Simulation summary

| formula | system | theory | remark | result |
|---|---|---|---|---|
| rock-salt AlN co-doped with 8.33 at.% Zn and 8.33 at.% Sn (cation basis) | no applied stress, one SQS realization with cell contents Al40Zn4Sn4N48 | HSE06 on r2SCAN+rVV10 geometries | this method missed its lab check | computed band gap (counting any defect levels) 4.44 eV |
| Pca2₁ Hf0.5Zr0.5O2 with Sr on 6.25% and W on 6.25% of the cation sites | 0 GPa, one Hf14Zr14Sr2W2O64 quasirandom supercell, spatially uniform +P to −P switching, cross-plane oxygen motion through Pbcm | HSE06 on r2SCAN+rVV10 geometries | - | computed band gap (at the transition state) 3.84 eV |
| anatase TiO2:In,Mo (2 In and 1 Mo at Ti sites, 16-formula-unit cell) | lowest-energy configuration found, zero stress, space group C2 | DFT-PBEsol | not checked against measurements | computed band gap 2.13 eV |
| Ga and La co-doped wurtzite AlN (12.5% and 12.5% of cation sites, respectively) | cell relaxed to zero stress, single Al36Ga6La6N48 SQS, all units switched together via the layered hexagonal phase | HSE06 on r2SCAN+rVV10 geometries | - | computed band gap (at the transition state) 2.86 eV |
| perovskite-type SrTiO3 in which bismuth replaces 1 of the strontium atoms and scandium replaces 1 of the titanium atoms in 8 formula units | one quasi-random cell, stress-free, space group R3 | r2SCAN+rVV10 | not checked against measurements | computed band gap 2.80 eV |
| RP-structured Ba4Zr3O10 | (001) epitaxial film at a biaxial misfit strain of 0%, I4/mmm phase | HSE06 on r2SCAN+rVV10 geometries | not checked against measurements | computed band gap 4.72 eV |
| antipolar orthorhombic ZrO2 (Pbca) with 6.25% of the cations replaced by Al and 3.12% of the anions by Cl | no applied stress, one SQS realization with cell contents Zr30Al2O62Cl2 | HSE06 on r2SCAN+rVV10 geometries | not checked against measurements | computed band gap (counting any defect levels) 5.16 eV |
| HfO2:La (monoclinic P21/c, La = 12.5% of cations, compensating V_O = 3.12% of O sites, adjacent cation planes ⊥ polar-phase b filled sequentially with La) | Hf28La4O62 periodic cell, no epitaxial constraint, relaxed lattice | DFT-PBEsol | not checked against measurements | computed band gap (counting any defect levels) 3.44 eV |
| perovskite-type BaTiO3 in which yttrium replaces 3 of the barium atoms and aluminum replaces 3 of the titanium atoms in 8 formula units | one quasirandom arrangement, vanishing stress tensor, sp. gr. P1 | r2SCAN+rVV10 | not checked against measurements | computed band gap 2.54 eV |
| WSe2 multilayer of 6 layers stacked AbA CaC AbA BcB AbA BcB | stacking sequence read from the bottom up, capital letters denote anions | DFT (LDA) | not checked against measurements | computed band gap 0.94 eV |